| compound | system | functional | remark | result |
|---|---|---|---|---|
| CH3OH* dissociation into CH3* and OH* on Rh(100) | - | RPBE//rev-vdW-DF2 | - | barrier height from the adsorbed reactant to the transition state 1.61 eV; apparent activation energy relative to the gas-phase reactant 1.53 eV |
| a-GaZnO (Ga:Zn = 1:5) | O atom (bonded to 1 Ga and 3 Zn; to 1 Ga and 2 Zn without the defect; 3.00 Å from the defect) at an O vacancy holding two H (charge 0; as two H on metals; the missing O was bonded to 4 Zn; nearest metals Zn at 1.6 Å, Zn at 2.1 Å, Zn at 2.1 Å, Zn at 2.7 Å and Zn at 3.5 Å) | HSE06 on r²SCAN geometries | such values missed their lab check; a learned potential made the glass; includes a lasting rearrangement of the glass; the sign means little, as η is near 1 | ¹⁷O quadrupole coupling constant (C_Q) 2.72 MHz |